Simulation summary

| compound | symmetry | system | functional | surface energy γ [J/m2] |
|---|---|---|---|---|
| LaBSe$_{3}$ (10-1) | P2$_{1}$/c | - | r2SCAN+rVV10 | 0.44 |
| CeZr3 | Pm-3m | (111) surface | GGA-PBE | 1.18 |
| CdI (0001) | P-3m1 | - | r2SCAN+D4 | 0.07 |
| SnAuNa (210) | Pnma | - | r²SCAN | 0.54 |